Cl atom transfer from adsorbed SiH2Cl to the Si-terminated (112) surface of tetragonal MoSi2, leaving SiH2* by r²SCAN+rVV10//rev-vdW-DF2 (remark: not checked against measurements) -> reaction energy with each species adsorbed separately -0.54 eV